Calculated properties

| crystal | symmetry | system | theory | remark | result |
|---|---|---|---|---|---|
| gallium nitride | F-43m | decohesion between adjacent (110) planes, separated between two adjacent mixed Ga–N layers, originally 1.59 Å apart | r²SCAN | not checked against measurements | relaxed cleavage energy (sum over both faces, 1×1 cell) 4.02 J/m²; unrelaxed work of separation (both surfaces combined) 5.10 J/m²; theoretical cohesive strength for rigid-block separation 38.8 GPa; opening displacement at peak traction 0.52 angstrom; rigid W_sep per broken bond 2.28 eV |
| α-cristobalite SiO2(101) surface with 4.9 F atoms per nm² | - | one impact of a neutral 50 eV Ar atom, along the normal, straight-in line passing 0.67 Å from F (z = +0.9 Å) and 1.21 Å from Si (z = −0.6 Å), z from the top, slab at 0 K | r2SCAN molecular dynamics | not checked against measurements; one trajectory, not a mean | E_kin(reflected Ar) 2.75 eV; Ar energy retention on reflection 5.5 %; Ar reflection angle (from the surface normal) 10 degrees; angle between the incident and final velocities of the scattered Ar 170 degrees |
| the aqueous cleavage of the Ge-O bond of Ge(OGeH3)(OH)2-OGeH3 (a cluster model of GeO2) by HF2⁻ | - | 3 further explicit waters, etchant at 1 mol/L, associative path | PBE0-D3(BJ)/SMD//B3LYP-D4 | this method missed its lab check; the change with temperature is unreliable | log10 of the per-bond transition state theory rate in s⁻¹ at 80 °C in 1 M etchant 5.8 |
| vacant O site near the boundary between Al2SiO5 and GaN(0001) | - | 2.4 Å into the amorphous Al2SiO5 from interface 1, the Ga face, (0001), of GaN against Al2SiO5, total charge 0, reaction: Si-Si + H2 → Si-H + H-Si | HSE | one path at one site in one model; the reactants have a lower arrangement; not checked against measurements | E_IS relative to neutral site + H2(g) 1.19 eV |
| Al2O3 on GaN(0001) | - | Ga atom (bonded to 1 O at 1.91 Å, 2 N at 1.92 to 1.93 Å and 1 F at 1.95 Å; bonded to the added F; 0.6 Å into the GaN from the interface at the Ga face (0001) of GaN) at an N vacancy with added F (charge 0; 0.4 Å into the GaN from the interface at the Ga face (0001) of GaN) in a stack | r2SCAN ΔSCF on HSE06 geometries | atoms' shifts narrowly missed their lab check; one small model of the interface; the glass has partly ordered | E_B(Ga 2p, with defect) − E_B(Ga 2p, same atom without defect) 0.67 eV |
| clean Ag(111) | - | ordered monolayer of the phosphonic acid C12H27O3P (R-PO(OH)2 → RPO3* + H2, R = dodecyl), 4.63 molecules per square nanometre, with 1 in the computational cell | rev-vdW-DF2 | - | number of tail bonds in the gauche conformation 0 per cell; average number of bonds between adsorbate and surface, N_b 7 per molecule; average O(molecule)–Ag(surface) bond distance 2.40 angstrom |
| clean Co(0001) | - | surface Co atom (bonded to 9 Co, and to In of the adsorbate; level with the adsorbate-free surface's top heavy atom; one of 2 alike) beside the adsorbed product of the step InMe3 → InMe2* + Me*, adsorption density 1.19 nm⁻² | r2SCAN+rVV10 | the product may have lower forms | shortest Co–Co bond length 2.39 angstrom; longest Co–Co bond length 2.49 angstrom; Co–In(ads) bond length 2.64 angstrom |
| reaction Ni(iPr-dad)2* → Ni(CH3CH(CH3)NCHCHNC(CH3)CH3)(iPr-dad)* + H* on Al/Ni-terminated NiAl(110) precovered with 21.9 Ni per nm² | - | 1.64 nm² cell, iPr-dad: 1,4-diisopropyl-1,4-diazabutadiene | RPBE//rev-vdW-DF2 | the reactant is unbound in this method, so this means little | activation energy (E_a) relative to the adsorbed reactant state 0.91 eV |
| a-InGaZnO (In:Ga:Zn = 4:1:1) | - | O atom (bonded to 1 In and 3 Zn at 1.94 to 2.16 Å), defect-free, melt-quenched sample 6 | r2SCAN with semicore states | such values missed their lab check; a learned potential made the glass | ¹⁷O QCC (C_Q) 2.49 MHz |
| the gas-phase dissociative ionization e⁻ + SbH2(NEt2) → SbH(NEt2) + H⁺ + 2 e⁻ | - | - | CCSD(T)//ωB97X-D3(BJ) | not checked against measurements | thermochemical onset at 0 K 16.22 eV |
| bixbyite yttrium oxide | - | F–Si defect pair (F(O)–Si(Y)), charge -2, C1 symmetry, local vibrational mode: the 2nd highest of 2 found about its light atoms, mainly a stretch of O-Si | PBEsol at r2SCAN's lattice | its lab check passed, but had no case like this; the structure may be metastable in r2SCAN; may lie within the host's longitudinal optical band | harmonic vibrational frequency 608 1/cm |
| surface reaction Si3H8* → SiH3SiH2* + SiH3* on CoSi(100) (Co/Si termination) precovered with 0.6 iPr-dad/nm² | - | 1.56 nm² cell, iPr-dad: 1,4-diisopropyl-1,4-diazabutadiene | harmonic transition-state theory on RPBE//rev-vdW-DF2 | - | log10(k_rev/s⁻¹) at 300 °C, per site at unit coverages 4.6; log10(s_r) at 300 °C, with s_r the reactive sticking coefficient without blocking by the layer 0.0 |